Computed values

| Formula | Space group | Functional | Reflectance at 450 nm [%] | Reflectance at 550 nm [%] | Reflectance at 633 nm [%] | Reflectance at 650 nm [%] |
|---|---|---|---|---|---|---|
| Pd₃Rh₂Fe₄ | P3̄m1 | r2SCAN meta-GGA | 58 | 59 | 59 | 59 |
| GaCo₂Ge | P4/mmm | r2SCAN meta-GGA | 48 | 51 | 48 | 47 |
| ZnIrTa | Cmcm | r2SCAN meta-GGA | 46 | 47 | 49 | 49 |
| AgIrMg₄La₂ | Amm2 | r2SCAN meta-GGA | 57 | 58 | 60 | 60 |
| Hf | R3̄m | r2SCAN meta-GGA | 52 | 55 | 55 | 55 |
| InCuHfMg | P4mm | r2SCAN meta-GGA | 56 | 52 | 52 | 52 |
| YSi | Cmcm | r2SCAN meta-GGA | 44 | 43 | 42 | 42 |
| Al₂ZnAg | P2/m | r2SCAN meta-GGA | 76 | 74 | 80 | 80 |